Task: estimate the HSE06-D3(BJ)//r2SCAN+rVV10 result for the reaction O-SiH2(NEt2)* + O3 → O-SiH(NEt2)(OOOH)* (oxidant's insertion; following O-H* + SiH2(NEt2)2 → O-SiH2(NEt2)* + HNEt2; the grafted Si is bonded to one O of the surface) on hydroxylated α-cristobalite SiO$_{2}$(101) with 4.9 single silanols per nm² (A = 1.63 nm² per surface cell) (remark: not checked against measurements; a lower path may exist; one determinant describes ozone poorly).
Answer: activation energy from the adsorbed state 0.34 eV, transition state energy with respect to the isolated reactants 0.16 eV and reverse activation energy 3.79 eV